Calculated properties

With DFT-HSE06, we obtain for a (010) slab of monoclinic OS$_{2}$Yb$_{2}$ (P2$_{1}$/c, #14) (10.0 Å film) (remark: 4f levels left out) an electron affinity (EA) of 3.1 eV.
Calculations on a (110) slab of cubic RuTi$_{3}$ (Fm$\bar{3}$m, #225) (8.8 Å film) with BEEF-vdW (remark: doubtful) yield a surface formation energy of 2.0 J/m².
Calculations on Tl5Te2Br (I4/mcm) with vdW-DF-cx yield a calculated ε(lowest unoccupied) − ε(highest occupied) of 0.184 eV.
With revTPSS, we obtain for monoclinic C$_{2}$GaO$_{2}$ScY$_{2}$ (P2/m, #10) a calculated band-gap energy of 0.4 eV.
With PBEsol+DMFT, we obtain for a thin (100)-oriented layer of AgTiZr (about 9 Å thick, with Li for the outermost Ag) a largest lasting magnetic moment of any d shell in the paramagnetic regime of 1.000 Bohr magnetons, a max. d-shell μ$_{inst}$ of 1.882 Bohr magnetons and a quasiparticle mass renormalization of 1.464.
With WC, we obtain for Sr at the K position ($\mathrm{Sr_{K}}$) in cubic perovskite potassium iron trifluoride (1 in 8) an average DOS within approximately ±0.4 eV of the Fermi level of 0.650 states/eV per atom, a spin polarization P close to the Fermi level of -99.98 %, a total magnetic moment per cell of 31 Bohr magnetons and a maximum local spin moment of 3.554 Bohr magnetons.
With DFT-PBEsol, we obtain for Ge substituting for O in rutile VO2 (P42/mnm) (1 in 16) (remark: doubtful: the cell isn't fully relaxed) a substitution energy of 4.5 eV.
Calculations on orthorhombic Pb$_{5}$Se$_{4}$Te (Immm, #71) with DFT-r2SCAN yield a ΔH$_{f}$ of -0.6 eV per atom.
With DFT-r2SCAN, we obtain for a (100) slab of tetragonal lithium carbodiimide (Li$_{2}$CN$_{2}$) (I4/mmm, #139) (5.5 Å film) a surface formation energy of 0.4 J/m².
Calculations on Ir at the Co position ($\mathrm{Ir_{Co}}$) (14-fold site) in tetragonal Co$_{3}$Hf$_{2}$Zr (P4/mmm, #123) (1 in 12) with DFT-r2SCAN yield a lattice parameter a of 3.190 Å, a c lattice constant of 9.589 Å, an average distance from the dopant site to its 14 nearest neighbors of 2.969 Å and a lattice volume change on a per-atom basis of 0.919 %.
With BEEF-vdW, we obtain for Ti at the Hf position ($\mathrm{Ti_{Hf}}$) in tetragonal Ca$_{3}$HfPd$_{4}$ (P4/mmm, #123) (1 in 4) an average DOS within approximately ±0.4 eV of the Fermi level of 0.546 states/eV per atom.
Calculations on Bi at the Ta position ($\mathrm{Bi_{Ta}}$) (6-fold site) in epsilon-tantalum mononitride (P$\bar{6}$2m, #189) (1 in 18) with PET-OMat-S (machine-learned potential) yield a substitution energy of 7.1 eV.
With DFT-PBEsol, we obtain for the (100) surface of Fe2Pd8Ag (C2/m) (13.2 Å film) a total magnetic moment per atom of 0.8 μ_B/atom.
Calculations on a (11$\bar{2}$0) slab of rhombohedral BrCuO$_{2}$Sr$_{2}$ (R$\bar{3}$m, #166) (6.0 Å film) with DFT-PBEsol yield an electron affinity (EA) of 1.8 eV.
With DFT-r2SCAN, we obtain for Ta at the Lu position ($\mathrm{Ta_{Lu}}$) in zircon lutetium orthovanadate (1 in 6) a substitution energy of 4.4 eV.
Calculations on orthorhombic As$_{3}$Ga$_{5}$NP (Imm2, #44) with WC (remark: doubtful: the gap is so narrow that the bands may be crossed or inverted) yield a calculated E$_{g}$ (direct) of 0.078 eV.
With DFT-r2SCAN, we obtain for Cu at the Cd position ($\mathrm{Cu_{Cd}}$) in greenockite (cadmium(II) sulfide) (1 in 18) a total magnetic moment per cell of 1 Bohr magnetons and a maximum local spin moment of 0.371 Bohr magnetons.
Calculations on a (100) slab of tetragonal HfPtRuSi$_{2}$ (I$\bar{4}$m2, #119) (7.9 Å film) with WC (remark: doubtful: it includes the strain energy of another functional's geometry) yield a surface formation energy of 2.4 J/m².
Calculations on a neutral Bi vacancy in a sheet of BiSeBr (36-atom cell) with HSE12s (remark: doubtful) yield an electron affinity (EA) of 6.3 eV.
Calculations on orthorhombic CrMnO$_{8}$Sb$_{2}$ (Cmmm, #65) with DFT-HSE06 (remark: not the ground state) yield a maximum local spin moment of 3.543 Bohr magnetons.
With r2SCAN+rVV10+SOC, we obtain for Hg at the Zn position ($\mathrm{Hg_{Zn}}$) in rhombohedral Rh$_{4}$ScZnZr$_{2}$ (R$\bar{3}$m, #166) (1 in 4) (remark: doubtful: it includes the strain energy of another functional's geometry) a substitution energy of 0.5 eV.
Calculations on orthorhombic CrFeIr$_{6}$ (Pmma, #51) with PET-OMat-S (machine-learned potential) (remark: not the ground state) yield a ΔH$_{f}$ of -0.1 eV per atom.
With DFT-PBEsol, we obtain for NaSc7C6 (P1) (close pair) a shortest Na···Na pair distance d$_{min}$ of 2.586 Å.
With DFT-PBEsol, we obtain for the (010) surface of In3Al2P4As (Imm2) (8.1 Å film) a mean nearest-neighbour distance of 2.437 Å, an extent of the slab's atomic coordinates along the surface normal of 6.763 Å and a shortest interatomic distance of 2.338 Å.